DFT results

ZrFe2In (P4/mmm) | r2SCAN (remark: doubtful: it relaxed to a cell whose proportions differ from the given one's by over 8%) | Poisson's ratio ν_H in the Hill approximation: 0.336 | longitudinal wave speed c_L in a polycrystal: 4.404 km/s | polycrystalline shear wave velocity: 2.188 km/s | elastic Debye temperature θ_D: 284.3 K
Hf3Zr3PdSb2 (P-62m), +4.5% biaxial strain in the (0001) plane | LDA+SOC | theoretical energy gap: 0.00 eV
ordered In0.6Al0.2Ga0.2P0.2As0.8 (C2), (100) biaxial strain, ε = -3% | PBEsol | atomic volume: 24.6 A^3/atom
BaGa2B2Se7 (R32) | PBEsol | atomic volume: 32.1 A^3/atom
Rb4IrS4 (C2/m) | PBEsol (remark: not the ground state) | electronic DOS in a window of about ±0.2 eV centered on the Fermi energy: 0.438 states/eV per atom | spin polarization near the Fermi level: -84.78 % | shear modulus (VRH average): 9.01 GPa | Hill Young's modulus E_H: 23.39 GPa | maximum atom-resolved spin moment: 1.224 μB | Poisson's ratio ν_H in the Hill approximation: 0.298
Cs2RbNbOF5 (I4mm), (100) biaxial strain, ε = +2% | PBEsol | atomic volume: 20.8 A^3/atom
Ti8V3CrIr4 (Pm-3m) | r2SCAN | atomic volume: 14.9 A^3/atom
GaAl2PAs2 (Imm2), -3% biaxial strain in the (100) plane, other dimensions held | r2SCAN | E(ε) − E(0): 26.31 meV/atom | avg. in-plane stress (+ = tension): -6.720 GPa